Computed values

PBE gives PbGeTi2O6 (I4mm) (-1% biaxial strain in the (001) plane) an ε_zz (z normal to the (001) plane) of 1.679 %.
r2SCAN predicts that Pd3As (I-4) (+2% (001) biaxial strain) has an ε_zz (z normal to the (001) plane) of -2.714 %.